Simulation summary

formula	case	theory	r(Al···H) of the scissile bond in the transition structure [Å]	magnitude of the imaginary vibrational wavenumber at the saddle point, slab kept rigid [cm-1]	Bader charge on the adsorbate in the transition state (net) [e]	E_ZPE(TS) − E_ZPE(IS) [eV]
reaction AlH3(N(CH3)3)* → AlH2(N(CH3)3)* + H* on Al/Rh-terminated RhAl(110) precovered with 15.8 Rh per nm²	supercell area of 1.01 nm²	rev-vdW-DF2	2.07	259	1.10	-0.04
AlH(CH3)I* → Al(CH3)I* + H*, Al/Cu-terminated θ-CuAl2(101)	-	rev-vdW-DF2	2.70	191	-0.19	-0.05